{"compound": "OH-terminated α-cristobalite SiO2(101) with 4.9 single Si-OH groups per nm²", "system": "loss peak (mostly the O-H stretch of OH bonded to Hf) in the infrared difference spectrum (after less before, reacting groups only, field normal to the surface, 20 cm-1 line width) of the step O-HfCl2(OH)* + H2O → O-HfCl(OH)2* + HCl (earlier: HfCl4 binds at O-H and loses Cl as HCl, then H2O replaces the grafted group's Cl with OH, releasing HCl), A_cell = 1.6 nm²", "method": "r²SCAN+rVV10", "remark": "such values missed their lab check in r2SCAN+rVV10; the product may have lower forms", "harm. freq. [cm^-1]": 3799}